Computed values

CuMg2InS4 [I-42m]
functional: r2SCAN
strongest infrared line: 347 cm-1
strongest infrared line's intensity: 789 km/mol
total infrared intensity: 2427 km/mol
highest polar longitudinal frequency: 402 cm-1